tetragonal AuIn4Sb5 (space group I-4) was studied in r²SCAN, where its mass density equals 6.201 g/cc, its mean nearest-neighbor separation equals 2.756 Å and its ⟨d_NN⟩ (Au site, 4-fold coordination) equals 2.672 Å.
Within GAM, tetragonal RuCoCaGe2 (space group I-4m2) is found to have a mean atomic volume of 17.6 Å3/atom.
Within PET-MAD-S 1.6 (machine-learned potential), tetragonal Ti2TaScP2 (space group I4mm) is found to have a C44 of 88.26 GPa, a Voigt-Reuss-Hill Poisson ratio ν_VRH of 0.262, a longitudinal acoustic velocity (polycrystalline average) of 6.105 km/s, a transverse wave speed c_T in a polycrystalline solid of 3.467 km/s and a Debye temperature (elastic) of 460.6 K.
Within r²SCAN, In3BPSb3 (space group R3m) is found to have a density of states within about 0.2 eV of the Fermi energy of 0.068 states/eV per atom.